We ran DFT-LDA on NiSiAs in F-43m, No. 216 and found that its density of electronic states g(E) within roughly 0.2 eV on either side of the Fermi level is 0.574 states/eV per atom and its ⟨vF⟩ is 5.894 10⁵ m/s.